DFT results

[r2SCAN] Te segregated at the Σ5 (310)[001] symmetric tilt grain boundary in fcc Cu, substituting for Cu 2.1 Å from the boundary plane, one solute atom per 0.81 nm² (remark: this method missed its lab check): segregation energy relative to a substitutional site in bulk Cu (negative = favorable segregation) = -0.51 eV